Computed values

Within DFT-r2SCAN, B replacing Pt in platinum ditelluride (space group P-3m1) (1 in 18) is found to have a cell length a of 4.013 Å, a c of 5.585 Å, an average distance from the dopant site to its 6 nearest neighbors of 2.712 Å and a ΔV/V (per-atom volumes) of 1.173 %.

Within r²SCAN+rVV10, MgY2Ni (space group P4/mmm) is found to have a density of electronic states g(E) within roughly 0.4 eV on either side of the Fermi level of 0.696 states/eV per atom.

Gd replacing Mo in beta-moly disilicide (1 in 9) was studied in DFT-PBEsol (remark: doubtful), where its total magnetic moment per cell equals 7.138 μB and its highest spin magnetic moment among all atomic sites equals 6.782 μB.

Within HISS, SrMgZn2F8 (space group Cmmm) is found to have a calculated bandgap energy of 8.38 eV.

Within G0W0+BSE, tetragonal lead titanium oxide (space group P4mm) is found to have a binding energy of the lowest Q = 0 exciton of 0.510 eV, a reflectance at 589 nm of 16.54 % and a refractive index at 589 nm of 2.371. In the lab, it shows a refractive index of 2.6977 (at 589 nm).

A (001)-oriented surface of Cs2HgBr (space group Cmcm) (10.3 Å film) was studied in DFT-PBEsol, where its surface formation energy equals 0.18 J/m².

Cd replacing Pd in Pt5Pd (space group P4/mmm) (1 in 4) was studied in DFT (LDA), where its density of electronic states g(E) within roughly 0.4 eV on either side of the Fermi level equals 1.468 states/eV per atom.

Within DFT-HSE06, Mg replacing Cd in chalcopyrite cadmium tin diarsenide (space group I-42d) (1 in 8) (remark: doubtful: it includes the strain energy of another functional's geometry) is found to have a substitution energy of -0.82 eV.

Within DFT-PBEsol, Y2Rh3Si (space group P63/mmc) is found to have an elastic constant C33 of 270.9 GPa, an elastic constant C44 of 43.69 GPa, a Poisson's ratio from the Hill-averaged bulk and shear moduli of 0.309, an aggregate compressional wave velocity V_P of 5.423 km s⁻¹, a v_t (polycrystal) of 2.853 km s⁻¹ and an elastic Debye temperature θ_D of 370.7 K.

A (001) film of CoNi2 (about 10 Å thick) was studied in DFT-r2SCAN (remark: doubtful), where its spin polarisation in the vicinity of the Fermi level equals -74.62 %.

Within DFT-HSE06, a neutral Al antisite on the Ge site in Co2AlGe (space group Fm-3m) (32-atom cell) is found to have a density of electronic states g(E) within roughly 0.4 eV on either side of the Fermi level of 0.248 states/eV per atom, a spin polarisation in the vicinity of the Fermi level of 6.68 %, a total magnetic moment per cell of 12.81 μB and a highest spin magnetic moment among all atomic sites of 1.012 μB.

Hf replacing Cu in delafossite YCuO2 (space group R-3m) (1 in 7) was studied in DFT-r2SCAN, where its total magnetic moment per cell equals 1 μB and its highest spin magnetic moment among all atomic sites equals 0.172 μB.

Within r²SCAN-L, LaRh6Se8 (space group R-3) is found to have a density of electronic states g(E) within roughly 0.4 eV on either side of the Fermi level of 0.464 states/eV per atom.

Within DFT-PBEsol, the (110) surface of VTc (space group Pm-3m) (4.2 Å film) is found to have a surface formation energy of 3.14 J/m².

Within DFT-r2SCAN, Br replacing Cl in potassium hexachloromanganate(II) (space group Im-3m) (1 in 18) is found to have a total magnetic moment per cell of 15 μB and a highest spin magnetic moment among all atomic sites of 4.574 μB.

ordered Ga0.2Al0.8As0.6Sb0.4 (space group I-4m2) was studied in DFT-PBEsol, where its calculated largest gap near E_F equals 0.796 eV and its calculated HOMO-LUMO gap equals 0.796 eV.